Simulation summary

the reaction Ni(CH2CHCH2)(Cp)* → Ni(Cp)* + CH2CHCH2* on Ni/Si-terminated NiSi(111) precovered with 2.6 Si per nm² (slab area 1.16 × 10⁻¹⁴ cm² per cell) was studied in RPBE//rev-vdW-DF2 (remark: the clean surface was searched harder than the layer), where its change in transition-state energy from the clean surface, with both energies relative to the gas equals 0.09 eV. A15 trimolybdenum silicide (#223) was studied in RPBE//rev-vdW-DF2 (remark: not checked against measurements), where its ΔGf(200 °C), harmonic approximation equals -0.308 eV per atom, its ΔGf(300 °C), harmonic approximation equals -0.307 eV per atom and its ΔGf(400 °C), harmonic approximation equals -0.307 eV per atom.